Calculated properties

Crystal	Space group	Case	Theory	Remark	Result
Ag2Ta2S3Te3	Amm2	-	PET-OMAD-S (machine-learned potential)	-	energy of formation -0.42 eV per atom
trigonal AlGaInN₃	P3m1	neutral nitrogen vacancy (next to 1 Al and 3 In), 36-atom cell, μi = μi(pure element)	SevenNet-l3i5+D3(BJ) (machine-learned potential)	-	defect formation energy 1.77 eV
PbSnSSe	R3m	neutral Se interstitial, 28-atom cell, from the pure elements	PBE	doubtful	defect formation energy 1.63 eV
monoclinic Hf₄SiCN₂	C2/m	neutral carbon self-interstitial, 24-atom host supercell	PBE	-	largest shift of a host atom 0.246 Å